Simulation summary

NaTeOF₅ (space group P1̄, triclinic) by r2SCAN+rVV10 -> formation energy per atom -2.22 eV atom⁻¹